First-principles data

r2SCAN+rVV10 predicts that triclinic C17H12Br2S5 (P-1) has a ΔE_hull of 190 meV atom⁻¹, a cohesion energy of 4.86 eV per atom and a crystal density of 1.91 g/cc.